Calculated properties

r2SCAN shifted to the HSE06 gap gives CaHf(AsO₄)₂ in C2/m, no. 12 a refractive index extrapolated to infinite wavelength of 1.75, a high-frequency dielectric constant of 3.06, a refractive index at 589 nm of 1.77, a birefringence Δn at long wavelengths of 0.044, a Δn(589 nm) of 0.045 and an Abbe number (ν_d) of 52.
r2SCAN shifted to the HSE06 gap gives AcPdTeO₆ in P3̄1c, no. 163 a refractive index extrapolated to infinite wavelength of 2.10, a high-frequency dielectric constant of 4.39, a refractive index at 589 nm of 2.29, a birefringence Δn at long wavelengths of 0.215, a Δn(589 nm) of 0.453 and a direct absorption onset at α = 1 μm⁻¹ of 2.20 eV.
r2SCAN+rVV10 shifted to the HSE06 gap predicts that NaMnPaSe₄ in Imma, no. 74 has a refractive index extrapolated to infinite wavelength of 2.61, a high-frequency dielectric constant of 6.83, a refractive index at 589 nm of 3.25, a birefringence Δn at long wavelengths of 0.227, a Δn(589 nm) of 0.217 and a direct absorption onset at α = 1 μm⁻¹ of 2.05 eV.
r2SCAN+rVV10 shifted to the HSE06 gap predicts that C₂₄H₂₂K₂O₁₂P₄ in P1̄, no. 2 has a refractive index extrapolated to infinite wavelength of 1.80, a high-frequency dielectric constant of 3.24, a refractive index at 589 nm of 1.86, a birefringence Δn at long wavelengths of 0.364, a Δn(589 nm) of 0.461 and an Abbe number (ν_d) of 15.